DFT results

oxygen on V(110), after 1000 L of O2 at 250 K was studied in PET-MAD (a learned potential), where its adsorption energy of the last O atoms equals -3.83 eV and its mean O adsorption energy equals -5.56 eV.
Within r2SCAN (VASP), chemisorbed O on 1 ML Ru/Pt(111) after dosing 260 L of O2 at 200 K is found to have an adsorption energy of the last O atoms of -2.17 eV and a mean O adsorption energy of -2.69 eV.